DFT results

With r2SCAN+rVV10, we obtain for AgBiTe2 in P63mc (no spin) a heat of formation of -0.17 eV per atom.
Calculations on BaAgO2Br in Cmcm with r2SCANh yield a heat of formation of -1.47 eV per atom.
Calculations on cubic FeRh3 in Pm-3m, #221 with r²SCAN yield a heat of formation of -0.10 eV per atom.
With GGA-PBE, we obtain for kalininite (ZnCr2S4) a heat of formation of -0.78 eV per atom.
Calculations on hexagonal Ti2Ta3Pt3 in P6_3/mcm, #193 with r²SCAN yield a heat of formation of -0.59 eV per atom.
Calculations on tetragonal CoRuP in P4/nmm, #129 with r²SCAN yield a heat of formation of -0.46 eV per atom.
With r²SCAN, we obtain for Tl2SnS3 in P21/m a heat of formation of -0.50 eV per atom.
Calculations on orthorhombic ZrNI in Pmmn, #59 with GGA-PBE yield a heat of formation of -1.42 eV per atom.
Calculations on orthorhombic Mn3Pb2 in Ibam, #72 with r²SCAN yield a heat of formation of 0.23 eV per atom.
Calculations on CsPtBi in P21/m (no spin) with r²SCAN yield a heat of formation of -0.39 eV per atom.
Calculations on ilmenite AgBiO3 with r²SCAN yield a heat of formation of -0.66 eV per atom.
With GGA-PBEsol, we obtain for tetragonal TiTaRe in I4mm, #107 a heat of formation of -0.30 eV per atom.
Calculations on Sr2HfZrO6 in Fm-3m with GGA-PBE yield a heat of formation of -3.27 eV per atom.
With r²SCAN, we obtain for Li2AgF6 in P42/mnm a heat of formation of -1.98 eV per atom.
Calculations on tetragonal CoPt2Zn in I4/mmm, #139 with r²SCAN yield a heat of formation of -0.36 eV per atom.
With r2SCAN+rVV10, we obtain for TlLaSe2 in Fd-3m a heat of formation of -1.64 eV per atom.
Calculations on (S2Cl3)2(SO4) in C2 with r2SCAN+D4 yield a heat of formation of -0.48 eV per atom.
With r2SCAN+rVV10, we obtain for Pb3(PO4)2 in Cm a heat of formation of -2.10 eV per atom. When Pb3(PO4)2 (hexagonal) is measured, the formation enthalpy is -2595.3 kJ/mol (298 K).
With r²SCAN, we obtain for ScZn2Sn in P4/mmm a heat of formation of -0.38 eV per atom.
Calculations on tetragonal K2InCl4F in P4/mmm, #123 with r2SCAN+rVV10 yield a heat of formation of -2.16 eV per atom.
Calculations on tetragonal Rb2MnCoH6 in I4/mmm, #139 with r²SCAN yield a heat of formation of -0.03 eV per atom.
Calculations on tetragonal V2Mn in I4/mmm, #139 with r²SCAN yield a heat of formation of -0.14 eV per atom.
With r²SCAN, we obtain for orthorhombic LiCN in Pnma, #62 a heat of formation of -0.33 eV per atom. In experiments on it, the formation enthalpy is -121 kJ/mol.
Calculations on tetragonal KAuI4 in I4/mcm, #140 with HSE yield a heat of formation of -0.57 eV per atom.
With r²SCAN, we obtain for rhombohedral HgIrF6 in R-3, #148 a heat of formation of -1.65 eV per atom.
Calculations on V3Be in Pm-3n with r²SCAN yield a heat of formation of -0.03 eV per atom.
With HSE, we obtain for LiBi2GaO4F2 in P2/c a heat of formation of -1.79 eV per atom.
Calculations on monoclinic MnFe2AlO4(OH)4 in P2_1, #4 with r²SCAN yield a heat of formation of -1.74 eV per atom.
Calculations on tetragonal RaGa2Cl8 in I-4, #82 with optB86b-vdW yield a heat of formation of -1.70 eV per atom.
Calculations on hexagonal CaP in P-62m, #189 with HSEsol yield a heat of formation of -1.21 eV per atom.
With r²SCAN, we obtain for tetragonal LiMgIn2P3 in I-4m2, #119 a heat of formation of -0.54 eV per atom.
With r²SCAN, we obtain for orthorhombic Rb2O3(ClO4) in Pmn2_1, #31 a heat of formation of -0.69 eV per atom.